DFT results

crystal  symmetry  theory  result  expt.
SrZnB2O5  C2/c  r2SCANh  clamped-ion dielectric permittivity ε(∞) 3.02; min. optical phonon freq. (Γ point) 68 cm-1; highest phonon frequency at Γ with the non-analytical term correction 1487 cm-1  -
Ga2 O4 Sr1  #14  r2SCANh  clamped-ion dielectric permittivity ε(∞) 3.06; min. optical phonon freq. (Γ point) 53 cm-1; highest phonon frequency at Γ with the non-analytical term correction 799 cm-1  -
ternary skutterudite Ge3Ir2S3  #148  r²SCAN  clamped-ion dielectric permittivity ε(∞) 11.99  -
α-CaF2  -  r²SCAN  clamped-ion dielectric permittivity ε(∞) 2.20  electronic permittivity = 2.047 (fluorite, 80 K)
Al1 In2 N3  #36  r2SCANh  clamped-ion dielectric permittivity ε(∞) 5.69; min. optical phonon freq. (Γ point) 108 cm-1; highest phonon frequency at Γ with the non-analytical term correction 767 cm-1  -
O4 Se1 Te1  #46  HSE06  clamped-ion dielectric permittivity ε(∞) 3.95; min. optical phonon freq. (Γ point) 36 cm-1; highest phonon frequency at Γ with the non-analytical term correction 880 cm-1  -
Rb2Ti6O13  C2/m  r2SCANh  clamped-ion dielectric permittivity ε(∞) 4.54; min. optical phonon freq. (Γ point) 72 cm-1; highest phonon frequency at Γ with the non-analytical term correction 957 cm-1  -
In2 O5 Si1  #15  PBE0  clamped-ion dielectric permittivity ε(∞) 3.34; min. optical phonon freq. (Γ point) 79 cm-1; highest phonon frequency at Γ with the non-analytical term correction 1032 cm-1  -
ilmenite-type MgGeO3  R-3  r²SCAN  clamped-ion dielectric permittivity ε(∞) 3.38; lowest optical phonon frequency 204 cm-1; highest phonon frequency at Γ with the non-analytical term correction 758 cm-1  -
Al1 Gd3 O6  #36  HSE06, on the structure from r2SCAN+rVV10  clamped-ion dielectric permittivity ε(∞) 3.69  -
Hg1 Te4 Zn3  #121  r²SCAN  clamped-ion dielectric permittivity ε(∞) 8.87  -
orthorhombic perovskite CaHfO3  -  HSE06  clamped-ion dielectric permittivity ε(∞) 3.86; min. optical phonon freq. (Γ point) 86 cm-1; highest phonon frequency at Γ with the non-analytical term correction 798 cm-1  -
Na1 Nb1 O6 Sn1 Sr1  #216  HSEsol  clamped-ion dielectric permittivity ε(∞) 3.98; min. optical phonon freq. (Γ point) -138 cm-1; highest phonon frequency at Γ with the non-analytical term correction 926 cm-1  -
As2 Co1 O6  #162  HSE06, on the structure from r2SCAN+U  clamped-ion dielectric permittivity ε(∞) 3.80  -
alpha-Al2O3  #167  r²SCAN  clamped-ion dielectric permittivity ε(∞) 3.06; min. optical phonon freq. (Γ point) 306 cm-1; highest phonon frequency at Γ with the non-analytical term correction 906 cm-1  electronic permittivity = 3.1 (single crystal, 300 K)
MnGa2Se4  I-4  HSE06, on the structure from r2SCAN  clamped-ion dielectric permittivity ε(∞) 6.12  -
Ba1 Ca1 O6 Ti2  #107  r2SCANh  clamped-ion dielectric permittivity ε(∞) 4.83; min. optical phonon freq. (Γ point) -65 cm-1; highest phonon frequency at Γ with the non-analytical term correction 839 cm-1  -
Mg1 O3 Zr1  #161  r2SCANh  clamped-ion dielectric permittivity ε(∞) 3.85; min. optical phonon freq. (Γ point) 202 cm-1; highest phonon frequency at Γ with the non-analytical term correction 768 cm-1  -
O6 V1 Y3  #148  HSE06, on the structure from r2SCAN+U  clamped-ion dielectric permittivity ε(∞) 3.81  -
Cr3 O12 Y2  #70  r2SCAN+U  clamped-ion dielectric permittivity ε(∞) 3.74; min. optical phonon freq. (Γ point) 40 cm-1; highest phonon frequency at Γ with the non-analytical term correction 1041 cm-1; highest principal index of refraction 2.00; mean wavenumber of the polar vibrational modes 194 cm-1  -
Bi6 Mo1 O12  #4  r2SCANh  clamped-ion dielectric permittivity ε(∞) 4.83; min. optical phonon freq. (Γ point) 32 cm-1; highest phonon frequency at Γ with the non-analytical term correction 923 cm-1  -
Pb2Ti3O8  P21/m  r2SCANh  clamped-ion dielectric permittivity ε(∞) 5.24; min. optical phonon freq. (Γ point) -26 cm-1; highest phonon frequency at Γ with the non-analytical term correction 939 cm-1  -
Al1 Cd1 Sb1 Te1  #29  r2SCANh  clamped-ion dielectric permittivity ε(∞) 8.24; min. optical phonon freq. (Γ point) 36 cm-1; highest phonon frequency at Γ with the non-analytical term correction 331 cm-1  -
Fe3 Ga1 O8 Zn2  #166  HSE06, on the structure from r2SCAN+U  clamped-ion dielectric permittivity ε(∞) 4.46  -
Rb2 Te2  #55  HSEsol  clamped-ion dielectric permittivity ε(∞) 5.15; min. optical phonon freq. (Γ point) 26 cm-1; highest phonon frequency at Γ with the non-analytical term correction 176 cm-1  -
Li2MgGeTe4  I-4  HSEsol  clamped-ion dielectric permittivity ε(∞) 5.91; min. optical phonon freq. (Γ point) 42 cm-1; highest phonon frequency at Γ with the non-analytical term correction 354 cm-1  -
columbite-type MgNb2O6  -  r²SCAN  clamped-ion dielectric permittivity ε(∞) 4.56; min. optical phonon freq. (Γ point) 75 cm-1; highest phonon frequency at Γ with the non-analytical term correction 907 cm-1  -
Hg1 Mg1 Te2  #122  r2SCANh  clamped-ion dielectric permittivity ε(∞) 7.21; min. optical phonon freq. (Γ point) 27 cm-1; highest phonon frequency at Γ with the non-analytical term correction 266 cm-1  -
Al17 N3 O21  #1  r2SCANh  clamped-ion dielectric permittivity ε(∞) 3.11; min. optical phonon freq. (Γ point) 174 cm-1; highest phonon frequency at Γ with the non-analytical term correction 997 cm-1  -
anatase TiO2  -  r²SCAN  clamped-ion dielectric permittivity ε(∞) 6.01; min. optical phonon freq. (Γ point) 137 cm-1; highest phonon frequency at Γ with the non-analytical term correction 860 cm-1; lowest IR-active phonon frequency 238 cm-1; static birefringence 2.36  electronic permittivity = 6.25 (anatase, at 600 nm)
Be1 Cd4 Te5  #82  HSEsol  clamped-ion dielectric permittivity ε(∞) 7.23; min. optical phonon freq. (Γ point) 48 cm-1; highest phonon frequency at Γ with the non-analytical term correction 440 cm-1  -
chalcopyrite LiInTe2  -  r²SCAN  clamped-ion dielectric permittivity ε(∞) 6.43  -